Simulation summary

Calculations on Mg$_{3}$Cu$_{2}$S$_{4}$ (R-3m, #166) with r2SCAN yield a magnetic moment per atom of 0.00 μB per atom.
Calculations on Nb$_{2}$CuNaS$_{4}$ (P3m1, #156) with r2SCAN yield a magnetic moment per atom of 0.00 μB per atom.